{"compound": "silicon(IV) oxide (SiO2)", "space_group": "C2", "method": "DD-r²SCANH", "remark": "doubtful: the differences between the cells may be largely numerical noise or rounding", "computed energy gap [eV]": 11.1, "measured": "SiO2 (amorphous, fused silica): band gap = 9.0 eV (298 K)"}
{"compound": "TaSnS3Se", "space_group": "P3m1", "method": "r²SCAN-L", "computed energy gap [eV]": 0.0}
{"compound": "CaPbHf2O6 (calcium lead hafnium oxide)", "space_group": "Imm2", "system": "+1% biaxial strain parallel to (100)", "method": "MVS", "computed energy gap [eV]": 3.8}
{"compound": "CaMgAsCl", "space_group": "R-3m", "method": "r²SCAN+D3(BJ)", "computed energy gap [eV]": 2.3}
{"compound": "Hf3SiO8", "space_group": "P-43m", "system": "on the lattice of Hf3GeO8", "method": "HSE06", "computed energy gap [eV]": 5.9}
{"compound": "ordered Ag2Si0.5Ge0.5S3", "space_group": "Cm", "method": "r²SCAN", "computed energy gap [eV]": 0.4}
{"compound": "Ta2SiP3", "space_group": "P-4m2", "method": "LDA", "computed energy gap [eV]": 0.0}
{"compound": "InGaYP3", "space_group": "P63mc", "method": "GAM", "computed energy gap [eV]": 1.0}
{"compound": "Cs2SrMnBr6 (cesium strontium manganese bromide)", "space_group": "P-3m1", "method": "HSE06", "computed energy gap [eV]": 4.5}
{"compound": "SrOBr", "space_group": "C2/m", "system": "at a pressure of 3 GPa", "method": "HSE06+D3", "computed energy gap [eV]": 4.7}
{"compound": "AuInSn", "space_group": "Pmn21", "method": "r²SCAN+SOC", "computed energy gap [eV]": 0.0}
{"compound": "sodium indium double tungstate (NaInW2O8)", "space_group": "P-3m1", "method": "GW (G₀W₀@r²SCAN)", "computed energy gap [eV]": 6.7}
{"compound": "intermetallic BaLiMg2", "space_group": "P4/mmm", "method": "HSE06", "computed energy gap [eV]": 0.0}
{"compound": "ordered GaTe0.75Se0.25", "space_group": "Pm", "system": "shear strain of +1.5% between the [100] and [010] directions", "method": "rVV10", "remark": "doubtful: the gap is so narrow that the bands may be crossed or inverted", "computed energy gap [eV]": 0.1}
{"compound": "ScIn2N3 (scandium indium nitride)", "space_group": "Cmc2_1", "system": "cell parameters taken from ScGa2N3", "method": "DD-r²SCANH", "computed energy gap [eV]": 2.8}
{"compound": "intermetallic Pd2InHf", "space_group": "Cmmm", "method": "HSE12s", "computed energy gap [eV]": 0.0, "measured": "Pd2InHf (Heusler, Fm-3m): band gap = 0 eV (a metal, no gap)"}